| Compound | Symmetry | Theory | Volume [Å³ per atom] |
|---|---|---|---|
| LiRhH₃ | P6₃/mmc | DFT-r2SCAN | 9 |